Task: estimate the r²SCAN result for Cr migration by the vacancy mechanism in Zr (space group P63/mmc) (on Zr's site, paired with a vacancy of Zr).
Answer: magnetic moment of Cr in the lowest-energy state 3.71 Bohr magnetons, defect relaxation volume in the ground state -16.5 Å3 and shortest Cr-Zr distance in the lowest-energy state 3.10 Å

Task: estimate the r²SCAN result for an In atom (bonded to 6 O; 3.89 Å from the defect) at interstitial H (charge -1; as H on metal; nearest metals In at 1.7 Å, Ga at 2.6 Å, In at 2.7 Å, Ga at 2.8 Å and Zn at 2.8 Å) in amorphous In-Ga-Zn oxide (In:Ga:Zn = 1:4:1) (remark: not checked against measurements; a learned potential made the glass; usually not the lowest form at this charge; without the cell's charged background, about 0.2 eV higher per unit of positive charge; with the core hole its sign may differ).
Answer: In 1s binding energy shift in the initial-state approximation, relative to the In mean in the pristine film -0.29 eV and defect-induced initial-state shift in the In 1s binding energy of the same atom -0.28 eV

Q: What does rev-vdW-DF2 give for Rh in place of one Mo atom 3.0 Å below the Mo(100) surface?
A: The Rh height above the topmost atoms of the clean surface is -3.04 Å, the deviation of the rhodium atom from the regular lattice position is 0.02 Å, the Rh–Mo NN distance is 2.73 Å, the Bader charge of the rhodium atom is -0.82 e and the maximum displacement of the host atoms is 0.20 Å.

Q: What does HSE06 on r²SCAN geometries give for a Zn atom (bonded to 4 O; 3.10 Å from the defect) at interstitial H (charge -1; as a hydroxyl; nearest metals Zn at 2.4 Å, Zn at 2.4 Å, In at 2.6 Å, Zn at 2.7 Å and In at 2.9 Å) in amorphous In-Zn mixed oxide with a molar In-to-Zn ratio of 1:5 (remark: such values missed their lab check; a learned potential made the glass; it may ionize in a larger cell; metals trap two of the electrons, and in HSE06 such forms are almost never as stable as charge +1)?
A: The ⁶⁷Zn NMR quadrupolar coupling parameter C_Q is 21.7 MHz.

Q: What does PBEsol at r²SCAN's lattice give for the silicon-nitrogen pair (Si_Ga–N_As) in gallium arsenide (charge -1, Cs symmetry, local vibrational mode: the highest of 5, shared by the defect's Si and N)?
A: The harmonic wavenumber for a supercell of 64 lattice sites with single-k-point sampling is 788 1/cm.

Task: estimate the DD-RSH-CAM result for chlorine incorporated on the arsenic sublattice (Cl_As) in luzonite Ga0.75Al0.25As (space group P-43m, #215) (atomically ordered alloy).
Answer: d_min(Cl–Al), q = +2 2.36 Å, Cl off-site displacement, q = +2 0.14 Å, d_min(Cl–Al), q = 0 2.24 Å and Cl off-site displacement, q = 0 0.97 Å

Q: What does HSE06 give for the germanium-germanium pair (Ge_Al–Ge_Al) in α-alumina (space group R-3c, #167) (charge +1, spin 1/2, about C3 symmetry, nucleus: O with 3 Al at 1.85 to 2.00 Å and 1 Ge at 1.89 Å, 1.89 Å from the atom with the most spin, mean of 3 alike) (remark: this charge is never the stable one)?
A: The ¹⁷O A-tensor eigenvalue of smallest magnitude is -106 MHz, the ¹⁷O A-tensor eigenvalue of intermediate magnitude is -106 MHz, the oxygen-17 hyperfine interaction tensor eigenvalue farthest from zero is -163 MHz and the core spin-polarisation contribution to A_iso(¹⁷O) is 13.6 MHz.

Q: What does r²SCAN give for an O atom (bonded to 3 Ga; 3.13 Å from the defect) at an O vacancy holding two H (charge 0; as two H on metals; the missing O was bonded to 3 Ga; nearest metals Ga at 1.6 Å, Ga at 2.0 Å, Ga at 2.1 Å, Ga at 3.0 Å and Ga at 3.6 Å) in amorphous Ga2O3 (remark: such values missed their lab check; a learned potential made the glass)?
A: The C_Q(¹⁷O) is 5.15 MHz and the quadrupole asymmetry parameter η is 0.52.

Q: What does r²SCAN-D4/SMD//B3LYP-D4 give for the aqueous oxidation of the Si-Si bond of Si(OH)3-SiH2F (a cluster model of silicon) by peracetic acid (3 further explicit waters, etchant at 1 mol/L, multistep oxidation) (remark: this method missed its lab check)?
A: The free energy of the pre-reaction complex with respect to the isolated reactants at 25 °C is 12.2 kJ/mol, the ΔG(INT) vs. separated reactants (bond intact, 25 °C) is 20.9 kJ/mol, the G(TS2) − G(separated reactants) at 25 °C (TS2: Si–O formation, Si–Si and O–O cleavage) is 25.7 kJ/mol and the Gibbs free energy change from the separated reactants to the product complex at 25 °C is -560.6 kJ/mol.

Q: What does transition-state theory with Eckart tunneling on ωB97M-V//ωB97X-D3(BJ) give for the vapor-phase oxidative addition (OA) step IrCl(CO)3 + CH3CH2I → Ir(C2H5)ClI(CO)3 (remark: this method missed its lab check on rates; may be far slower at low pressure; backside and radical paths weren't searched)?
A: The decadic logarithm of the reaction rate constant in cm³ per molecule per second at 100 °C in the high-pressure limit is -35.7, the decadic logarithm of the reaction rate constant in cm³ per molecule per second at 200 °C in the high-pressure limit is -31.3, the decadic logarithm of the reaction rate constant in cm³ per molecule per second at 300 °C in the high-pressure limit is -28.5 and the decadic logarithm of the reaction rate constant in cm³ per molecule per second at 400 °C in the high-pressure limit is -26.4.

Task: estimate the ωB97M-V//ωB97X-D3(BJ) result for the product complex of the gas-phase abstraction Ru(CH2CHCH2)2(cod) + CH3 → Ru(cyclo[CH2CH2CHCHCH2CHCHCH])(CH2CHCH2)2 + CH4 (doublet; cod: 1,5-cyclooctadiene) (remark: not checked against measurements).
Answer: enthalpy minus the summed enthalpies of the isolated reactants, all at 298 K -60.1 kJ/mol

Q: What does HSE06 ΔSCF on r²SCAN geometries give for a Ga atom (neighbours O at 1.83, 1.88 and 1.89 Å; H at 1.64 Å; nearest metal In at 3.08 Å; 1.64 Å from the defect) at an O vacancy holding two H (charge +2; as one H on metal and a hydroxyl; the missing O was bonded to 2 In and 2 Ga; nearest metals Ga at 1.7 Å, In at 2.3 Å, In at 2.4 Å, Ga at 2.6 Å and In at 3.5 Å) in non-crystalline In–Ga–Zn oxide with [In]:[Ga]:[Zn] = 3:2:1 (remark: not checked against measurements; a learned potential made the glass; without the cell's charged background, about 0.2 eV higher per unit of positive charge)?
A: The core-electron binding energy shift ΔCEBE of Ga 2p from the Ga mean in the defect-free film is 0.29 eV.

Q: What does r²SCAN on r²SCAN+rVV10 geometries give for a surface Ti atom (bonded to 5 O, and to O of the adsorbate; 1.3 Å below the adsorbate-free surface's top heavy atom) beside the adsorbed product of the step O-TiI3* + H2O → O-TiI2(OH)* + HI (earlier: TiI4 binds at O-H and loses I as HI) on hydroxylated anatase TiO2(001), with 4.7 terminal OH per nm² (coverage 0.78 per nm²) (remark: the real surface's full reconstruction is left out; the product may have lower forms; less sure, as electrons probably drifted into a level that the hole pulls down)?
A: The Bader atomic charge q(Ti) in the core-hole final state, hole charge counted is 2.07 e.

Q: What does r²SCAN give for an In atom (bonded to 6 O; 3.86 Å from the defect) at an O vacancy holding one H (charge -1; as H on metal; the missing O was bonded to 4 Zn; nearest metals Zn at 1.8 Å, Zn at 1.9 Å, Zn at 2.1 Å, Zn at 2.1 Å and Ga at 3.5 Å) in non-crystalline In–Ga–Zn oxide with [In]:[Ga]:[Zn] = 5:1:6 (remark: not checked against measurements; a learned potential made the glass; it may ionize in a larger cell; metals trap two of the electrons, and in HSE06 such forms are almost never as stable as charge +1; without the cell's charged background, about 0.2 eV higher per unit of positive charge; with the core hole its sign may differ)?
A: The In 1s binding energy shift in the initial-state approximation, relative to the In mean in the pristine film is -0.16 eV and the defect-induced initial-state shift in the In 1s binding energy of the same atom is 0.42 eV.

Q: What does r²SCAN give for an O atom (bonded to 1 Ga and 3 Zn at 1.87 to 2.09 Å) in amorphous Ga-Zn oxide (Ga:Zn = 1:5) (defect-free, quenched sample 6) (remark: such values missed their lab check; a learned potential made the glass; the sign means little, as η is near 1)?
A: The C_Q(¹⁷O) is -3.14 MHz and the quadrupole asymmetry parameter η is 0.97.

Q: What does r²SCAN+rVV10//rev-vdW-DF2 give for Cp ligand loss, Al(N(CH3)2)2(C5H5)(ads) → Al(N(CH3)2)2(ads) + C5H5(ads), on the Al-terminated Ni2Al3(10-11) surface (remark: the same calculation in rev-vdW-DF2 missed its lab check; an adsorbate's ring lies on the surface, and has nearly left its metal)?
A: The intrinsic activation energy of the surface step, from the adsorbed reactant is 0.48 eV.

Task: estimate the one-shot HSE06 on r²SCAN+rVV10 orbitals and geometries result for a free-standing (011) film of 12 cation layers cut from non-polar orthorhombic (Pbcn) ZrO2 (indexed on a 5.0 × 5.6 × 5.2 Å cell, bare) (remark: not checked against measurements; the Pbcn crystal isn't quite a minimum; it may have no barrier to the lower form; only metastable).
Answer: surface energy (mean of both faces) 1.57 J m⁻²

Q: What does HSE06 give for Si on Hf's site next to interstitial H in HfZrO4 (space group Pc) (polar orthorhombic phase, Hf and Zr in alternate (001) planes, charge 0, spin 1/2, about C1 symmetry, nucleus: Si with 3 O at 1.64 to 1.66 Å, part of the defect and with the most spin) (remark: this charge is never the stable one)?
A: The spin-up minus spin-down electron count in the atom's Voronoi cell is 0.393 electrons, the site-projected net spin of s character (PAW sphere) is 0.118 electrons, the net p-electron spin within the atom's projector augmented-wave sphere is 0.159 electrons and the d-orbital spin population in the atom's PAW sphere is 0.019 electrons.

Q: What does r²SCAN give for a Zn atom (bonded to 4 O; 2.66 Å from the defect) at interstitial H (charge -1; as H on metal; nearest metals Zn at 1.7 Å, Zn at 1.7 Å, Zn at 2.6 Å, Zn at 2.7 Å and Zn at 3.0 Å) in non-crystalline In–Ga–Zn oxide with [In]:[Ga]:[Zn] = 2:1:3 (remark: such values missed their lab check; a learned potential made the glass; usually not the lowest form at this charge; includes a lasting rearrangement of the glass)?
A: The ⁶⁷Zn NMR quadrupolar coupling parameter C_Q is 30.3 MHz and the quadrupole asymmetry parameter η is 0.26.

Task: estimate the r²SCAN + T-matrix and Boltzmann transport result for a vacancy on the Ga sublattice of gallium antimonide (net charge -3 per defect, number density 1 x 10^20/cm^3, scattering by free charge carriers excluded) (remark: this method missed its lab check on dopants that give free carriers; the defect's scattering is probably a little low; a lower structure may have been missed; this charge state may not be the stable one).
Answer: relative lowering of the 300 K lattice thermal conductivity 66 % and 1/κ_defective − 1/κ_pristine at 300 K 53 m K/kW

Task: estimate the optB86b-vdW on r²SCAN geometries result for magnesium incorporated on the silicon sublattice (Mg_Si) in niobium disilicide (space group P6_222, #180) (rich limits from the elemental reference phases or the onset of spontaneous vacancy formation, neglecting secondary compound phases) (remark: not checked against measurements).
Answer: solution energy of Mg under Nb-rich conditions, relative to bulk Mg 0.53 eV and solution energy of Mg under Si-rich conditions, relative to bulk Mg 1.33 eV

Q: What does HSE06 give for ruthenium incorporated on the titanium sublattice (Ru_Ti) in tetragonal strontium titanate (space group I4/mcm, #140) (charge +1, spin 3/2, about C1 symmetry, nucleus: Ru with 6 O at 1.90 to 1.96 Å, part of the defect and with the most spin) (remark: not checked against measurements; some of the distortion may be the host's own)?
A: The ¹⁰¹Ru quadrupole coupling constant C_Q is -5.16 MHz and the η is 0.31.

Task: estimate the ωB97X-D3(BJ) result for the gas-phase reaction Mo(N(CH3)2)4 + Si(NH2)4 → Mo(NHSi(NH2)3)(N(CH3)2)3 + HN(CH3)2 (second reactant: a molecular model of an amino group; surface modeled: silicon nitride) (remark: the new group bends back onto the metal, which a surface may not allow; a ground state's spin is unsure).
Answer: ΔS_r(T = 298 K, P = 1 bar) 4.2 J/(mol K) and ZPE contribution to the enthalpy of reaction 5.4 kJ/mol

Q: What does r²SCAN-D4/SMD//B3LYP-D4 give for the aqueous Ge(OH)3-OGe(OH)3 + OH⁻ reaction (Ge–O cleavage, GeO2 cluster model) (no further explicit solvent waters, etchant at 1 M, associative pathway) (remark: this method missed its lab check; the change with temperature is unreliable; with so few waters the barrier may be far off)?
A: The log10 k (Eyring, per bond, k in s⁻¹, 80 °C, 1 M etchant) is 8.0.

Q: What does rev-vdW-DF2 give for the reaction Pt(CH3)2(cod)(g) + 6 H2(g) → Pt(s) + 5/2 C2H4(g) + 5 CH4(g) (cod: 1,5-cyclooctadiene) (remark: this method missed its lab check, putting depositions too far uphill)?
A: The ZPE-uncorrected reaction energy (electronic energies only) is -4.03 eV, the reaction free energy ΔG(T = 200 °C, p_i = 1 bar for each gas) is -4.46 eV, the reaction free energy ΔG(T = 300 °C, p_i = 1 bar for each gas) is -4.69 eV and the reaction free energy ΔG(T = 400 °C, p_i = 1 bar for each gas) is -4.89 eV.

Task: estimate the HSE06 ΔSCF result for an N atom (bonded to 3 Si at 1.77 to 1.82 Å; 2.9 Å from the defect's centre; 0.9 Å into the 4H-SiC from the interface at the C face (000-1) of 4H-SiC) at interstitial H (charge -1; 0.2 Å into the amorphous SiO2 from the interface at the C face (000-1) of 4H-SiC) in a stack of nitrided SiO2 on the (0001) and (000-1) faces of 4H-SiC (remark: atoms' shifts narrowly missed their lab check; one small model of the interface; atoms move off their sites).
Answer: N 1s core-electron binding energy (CEBE) from the 4H-SiC VBM, with one-line calibration to experiment 395.91 eV

Task: estimate the r²SCAN+rVV10 result for cluster of 2 Ir atoms on Si(111) terminated by a single H on each top Si atom (minimum-energy geometry found, adsorbate–surface reaction allowed) (remark: an atom lies within the surface; it reacts with the surface, and a lower structure may well be missing).
Answer: d_min(Si_surf) 2.26 Å

Q: What does harmonic transition-state theory on optB88-vdW//rev-vdW-DF2 give for the dissociation of adsorbed SiF3CH3 into adsorbed CH3 and SiF3 on Si-terminated ZrSi2(021) (lattice parameters c < a < b) (remark: the same calculation in rev-vdW-DF2 missed its lab check on barriers)?
A: The lg(k_fwd/s⁻¹) at 200 °C is -4.7, the lg(k_fwd/s⁻¹) at 300 °C is -1.9, the lg(k_fwd/s⁻¹) at 400 °C is 0.0, the log10 of the reverse reaction rate per site in s⁻¹ at unit coverages and 300 °C is -8.4 and the common logarithm of the reaction probability per molecule striking the surface from the gas at 300 °C is -14.4.

Q: What does PBEsol on r²SCAN geometries give for germanium incorporated on the niobium sublattice (Ge_Nb) in diniobium nitride (space group P-31m, #162) (remark: not checked against measurements)?
A: The dissolution energy of Ge with elemental bulk Ge and Nb as reference states is 2.86 eV.

Task: estimate the rev-vdW-DF2//r²SCAN+rVV10 result for the reaction CH3* + H* → CH4(g) (recombinative desorption) at two neighbouring top atoms (Ge-CH3 and Sn-H) on otherwise H-covered Ge(111) (1.25 nm² cell) (remark: r2SCAN+rVV10 missed its lab check on barriers).
Answer: activation energy barrier (E_a) 1.98 eV and energy barrier of the reverse surface reaction, from adsorbed products 1.67 eV

Q: What does r²SCAN on r²SCAN+rVV10 geometries give for a Si atom (bonded to 3 C and Cl) of intact adsorbed SiMe3Cl on bare GaN(10-10) (coverage 1.01 per nm²) (remark: at best metastable, as a reacted form is lower)?
A: The Bader atomic charge q(Si) in the electronic ground state is 2.79 e, the Bader atomic charge q(Si) in the core-hole final state, hole charge counted is 1.83 e and the adsorbate's uptake of Bader electrons in response to core ionisation (overstates the charge transfer) is 0.15.

Q: What does LAK on r²SCAN geometries give for an O atom (bonded to 2 In and 2 Zn; to 2 In and 3 Zn without the defect; 2.95 Å from the defect) at interstitial H (charge +1; as a hydroxyl; nearest metals Zn at 2.2 Å, In at 2.5 Å, In at 2.7 Å, Zn at 2.8 Å and Zn at 2.9 Å) in amorphous In-Zn mixed oxide with a molar In-to-Zn ratio of 1:2 (remark: such values missed their lab check; a learned potential made the glass)?
A: The C_Q(¹⁷O) is 2.98 MHz.